Calculated properties

Task: estimate the PBEsol on HSE06 geometries result for Al on Hf's site next to W on Hf's site in monoclinic HfO2 (P21/c) (charge 0, spin 1/2, about C1 symmetry, nucleus: W with 7 O at 1.93 to 2.20 Å, part of the defect and with the most spin) (remark: transition-metal guests' couplings missed their lab check; much of the isotropic part may be the PAW potential's error; the PAW potential made test molecules' isotropic parts too large; the orbital term is left out, and may be large; the isotropic part lacks core polarization).
Answer: isotropic ¹⁸³W hyperfine coupling a -112 MHz